Task: estimate the HSE06 result for oxygen-site hydrogen (H$_{O}$) in corundum-type gallium oxide (remark: this method missed its lab check).
Answer: maximum stable charge state 1 e and lowest thermodynamically stable charge state 0.00 e